First-principles data

Within r²SCAN, a ScSi contact to diamond (110) is found to have a γ_int of 3.36 J/m2.